Computed values

According to r2SCAN+rVV10, the reaction BH3(g) + H* → BH2* + H2(g) (exchange with a surface group; the two bonds swap partners) at a surface Si atom that is rebonded to a step on stepped H-covered Si(001)-(2×1) with SB steps of the rebonded type (4.73 nm² surface cell) has a zero-point correction to E_ads before reaction of 0.12 eV.
According to r2SCAN+rVV10, the reaction O-HfCl3* + N2H4 → O-HfCl2(NHNH2)* + HCl (co-reactant's ligand exchange; following O-H* + HfCl4 → O-HfCl3* + HCl; the grafted Hf is bonded to one O and one OH of the surface) on hydroxylated α-cristobalite SiO2(101) with 4.9 single silanols per nm² (1.63 nm² surface cell) has a zero-point correction to E_ads before reaction of 0.10 eV and a ΔE_ZPE of the overall reaction, from separated reactants to separated products of -0.12 eV.
According to r2SCAN+rVV10, the reaction SiHCl3(g) → SiHCl2* + Cl* (dissociative adsorption) at two neighbouring top atoms (bare C and bare C) on otherwise H-covered 4H-SiC(000-1) (0.98 nm² cell) has a zero-point correction to E_ads before reaction of 0.01 eV and a zero-point energy correction to the reaction energy from the separated reactants to the product of 0.05 eV.
According to r2SCAN+rVV10, the etch step (*Ge)2SiCl2 + HCl(g) → (*Ge)SiCl3 + *GeH (HCl breaking the Si-Ge back bond; once the site has reacted with 1 Cl2) on Cl-terminated Si0.5Ge0.5(100)-(2×1) with one Cl per dimer atom (cleavage of the 2.37 Å bond of the Si initially coordinated by Cl at 2.03 and 2.09 Å and Ge at 2.37 and 2.43 Å, cell area 1.22 nm²) (remark: includes the strain of a crowded layer; one random arrangement of the alloy) has a ΔZPE for reactant adsorption of 0.03 eV.
At the r2SCAN+rVV10 level, the etch step PF3(g) → F (on 1 Hf) + PF2 (on 2 Hf and 1 O) (PF3 breaking its P-F bond) on bare monoclinic HfO2(-111) (1.31 nm² cell) (remark: the path starts from an adduct) shows a ΔZPE of adsorption before reaction of 0.03 eV.
According to r2SCAN+rVV10, the reaction O-SnBr3* + H2O → O-SnBr2(OH)* + HBr (co-reactant's ligand exchange; following O-H* + SnBr4 → O-SnBr3* + HBr; the grafted Sn is bonded to two O of the surface) on amorphous InGaZnO4 with a surface OH concentration of 6.9 per nm² (1.16 nm² surface cell) (remark: one patch of a glass that a learned potential made) has a zero-point correction to E_ads before reaction of 0.12 eV and a ΔE_ZPE of the overall reaction, from separated reactants to separated products of -0.07 eV.
At the r2SCAN+rVV10 level, the reaction O-H* + Hf(NEtMe)4 → O-Hf(NEtMe)3* + HNEtMe (first ligand exchange) on hydroxylated monoclinic ZrO2(-111), with 2.3 terminal OH, 2.3 bridging OH and 2.3 H2O per nm² (1.33 nm² cell) (remark: other bonds change too) shows a zero-point correction to E_ads before reaction of -0.03 eV.
At the r2SCAN+rVV10 level, the reaction O-GaMe2* + O3 → O-GaMe(OOOMe)* (oxidant's insertion; following O-H* + GaMe3 → O-GaMe2* + CH4; the grafted Ga is bonded to one O and one OH of the surface) on β-Ga2O3(010), hydroxylated, terminal OH 5.8 nm⁻², bridging OH 5.8 nm⁻² (1.37 nm² surface cell) (remark: an electron probably moves on adsorption; the surface has already gained unpaired spins) shows a zero-point correction to E_ads before reaction of -0.04 eV.
At the r2SCAN+rVV10 level, the reaction NH3(g) + CH3* → NH2* + CH4(g) (exchange with a surface group; the molecule's H atom bonds to the surface group's C atom, and the rest of the molecule stays on the surface) at a surface Ga atom on Al0.25Ga0.75N (10-10) surface, otherwise clean (H* on an N next to the site, 1.29 nm² cell) (remark: one random arrangement of the alloy) shows a zero-point correction to E_ads before reaction of 0.13 eV and a ΔE_ZPE of the overall reaction, from separated reactants to separated products of 0.01 eV.
According to r2SCAN+rVV10, the etch step (*N)2(*NH)SiF + HF(g) → (*N)2SiF2 + *NH2 (HF breaking the Si-N back bond (to *NH), with a neighbouring group of the surface as the proton's relay) on non-crystalline Si3N4 with surface concentrations [NH2] = 4.3 nm⁻² and [NH] = 4.3 nm⁻² (site: Si, initial bonds: F 1.61 Å, N 1.70 Å, N 1.78 Å, N 1.82 Å, bond broken: 1.70 Å, cell area: 1.16 nm²) (remark: one patch of a glass that a learned potential made; one site of one small amorphous model; the surface is metastable, as it has a lower form) has a ΔZPE for reactant adsorption of 0.07 eV.
At the r2SCAN+rVV10 level, the ligand transfer F* + BCl3 → Cl* + BFCl2, which hands Cl to a top In atom (originally bonded to 6 F) on InF3 (01-12) (1.17 nm² surface cell) shows a ΔZPE of adsorption before reaction of 0.03 eV and a zero-point contribution to the reaction energy with reactants and products both at infinite separation of 0.02 eV.
According to r2SCAN+rVV10, the reaction Ge2H6(g) → GeH3* + GeH3* (dissociative adsorption) at the two atoms of one dimer (bare Si and bare Si) on H-precovered Si(001)-(2×1), reaction site excepted, with one As atom as the nearest non-bonded top-layer neighbour of like type (no H bonded to As, surface unit cell of 2.36 nm²) has a zero-point correction to E_ads before reaction of 0.01 eV and a zero-point energy correction to the reaction energy from the separated reactants to the product of 0.03 eV.
According to r2SCAN+rVV10, the reaction HCl(g) → Cl* + H* (dissociative adsorption) at the two atoms of one dimer (bare As and bare As) on clean GaAs(001)-β2(2×4) (the dimer is a top one, 2.55 nm² cell) has a zero-point correction to E_ads before reaction of 0.03 eV and a zero-point energy correction to the reaction energy from the separated reactants to the product of 0.04 eV.
At the r2SCAN+rVV10 level, the reaction Mg(C5H5)2(g) → MgC5H5* + C5H5* (dissociative adsorption; MgC5H5 goes to the N atom and C5H5 to the Al atom) at two top atoms that surface each other across a trough (bare Al and bare N) on bare AlN(11-20) surface (1.07 nm² surface cell) (remark: crowded by its periodic images) shows a zero-point correction to E_ads before reaction of 0.01 eV.
According to r2SCAN+rVV10, the ligand transfer F* + HCOOH → HCOO* + HF, which hands HCOO to a top Al atom (originally bonded to 3 O and 3 F) on fluorine-passivated α-Al2O3(0001) with 15.3 fluorine atoms per nm² (1.37 nm² surface cell) has a ΔZPE of adsorption before reaction of 0.03 eV.
According to r2SCAN+rVV10, the ligand transfer F* + AlCl3 → Cl* + AlFCl2, which hands Cl to a top Zn atom (originally bonded to 4 F and 1 O) on fluorine-passivated wurtzite ZnO(10-10) with 11.9 fluorine atoms per nm² (1.34 nm² surface cell) (remark: a ligand has nearly transferred in the adsorbed state; the surface is metastable, as it has a lower form) has a ΔZPE of adsorption before reaction of 0.06 eV.
According to r2SCAN+rVV10, the etch step *YF2 + HCl(g) → *YF2-Cl + H (on 1 O) (HCl splitting its H-Cl bond) on fluorinated bixbyite Y2O3(111), with 3.1 bridging F per nm² (1.94 nm² cell) has a ΔZPE for reactant adsorption of 0.05 eV and a ZPE correction to the reaction energy (separated reactants → product) of 0.14 eV.
According to r2SCAN+rVV10, the ligand transfer O* + CCl4 → O-CCl3* + Cl*, which hands Cl to a top Mo atom (originally bonded to 6 O) on bare alpha-MoO3(010) (1.29 nm² surface cell) (remark: the slab may be too thin) has a ΔZPE of adsorption before reaction of 0.01 eV and a zero-point energy correction to the reaction energy, from separated reactants to product of 0.05 eV.
At the r2SCAN+rVV10 level, the reaction N-GaMe2* + H → N-GaMe* + CH4 (ligand's removal by a hydrogen atom; following N-H* + GaMe3 → N-GaMe2* + CH4; the grafted Ga is bonded to one N and one NH2 of the surface) on GaN(10-10) with NH2 on every surface Ga and H on every surface N, one per atom (0.99 nm² surface cell) (remark: that state lies past the path's highest saddle) shows a zero-point correction to E_ads before reaction of 0.02 eV.
At the r2SCAN+rVV10 level, the etch step HCl(g) → Cl (on 3 W) + H (on 1 O) (HCl splitting its H-Cl bond, starting over W and O) on W(110), with half a layer of O in threefold hollows (2×1) (1.13 nm² cell) shows a ΔZPE of adsorption before reaction of 0.04 eV and a zero-point energy correction to the reaction energy, from separated reactants to product of 0.14 eV.
At the r2SCAN+rVV10 level, the reaction Ta(NMe2)5 → Ta(NMe2)4* + NMe2* (dissociative adsorption) on bare Ir(111) (1.02 nm² cell) shows a zero-point correction to E_ads before reaction of -0.01 eV and a zero-point energy correction to the reaction energy from the separated reactants to the product of -0.04 eV.
At the r2SCAN+rVV10 level, the etch step CH3F(g) → CH3 (on 1 O) + F (on 1 Ti) (CH3F breaking its C-F bond) on bare anatase TiO2(001) (1.28 nm² cell) shows a ΔZPE of adsorption before reaction of 0.07 eV and a zero-point energy correction to the reaction energy, from separated reactants to product of 0.07 eV.